Task: estimate the TASK result for an O vacancy near the interface of amorphous Al2O3 on β-Ga2O3(-201) (0.7 Å into the amorphous Al2O3 from interface 2, at a site bonded to 2 Al + 2 Ga) (remark: one site in one model; a metastable level in HSE06; the same calculation in HSE06 missed its lab check).
Answer: ε(+1/0) − E<sub>VBM</sub>(β-Ga<sub>2</sub>O<sub>3</sub>) 3.10 eV